First-principles data

PBEsol predicts that Rb2AgCl7 (C2/m) has an aggregate shear-wave velocity VS of 1.240 km s⁻¹ and a Debye temperature derived from elastic moduli of 134.4 K.